DFT results

Task: estimate the HSE06 result for MgCd5S4Te2 [#25].
Answer: theoretical VBM–CBM gap 1.59 eV

Task: estimate the HSE06+D3(BJ) result for SiGe3S8 [I-42m].
Answer: Voigt–Reuss–Hill shear modulus 21.99 GPa, Young's modulus (Voigt–Reuss–Hill average) 55.12 GPa, frequency of the highest optical mode at Γ in the computed cell 599.9 cm⁻¹, GeS2–SiS2 mixing energy (P42/nmc endmembers as reference) -0.450 meV per atom and Poisson's ratio (Voigt–Reuss–Hill average) 0.253

Q: What does mBJ give for Al2GaAs2Sb [#6]?
A: The effective mass of electrons is 0.31 m₀.

Q: What does r2SCAN give for SnSrF6 [#148]?
A: The E_form is -3.32 eV per atom.

Task: estimate the r2SCAN+D3(BJ) result for ordered CdBr0.75Cl1.25 [#6] (remark: doubtful).
Answer: orientationally averaged effective hole mass (harmonic average) 1.266 m₀

Task: estimate the PBEsol result for ordered Si0.5Sn0.5 [#44] (external pressure of 2 GPa).
Answer: volume per atom 27.4 Å³/atom

Task: estimate the PBEsol result for Be4KAs3 [#123].
Answer: C13 20.16 GPa, C33 71.60 GPa, C44 22.44 GPa, Poisson's ratio (Voigt–Reuss–Hill average) 0.236, longitudinal sound velocity v_l (polycrystalline) 4.938 km s⁻¹ and polycrystalline shear wave velocity 2.902 km s⁻¹

Q: What does r2SCAN+rVV10+SOC give for Zn6RuCa2 [#164]?
A: The volume per atom is 17.7 Å³/atom.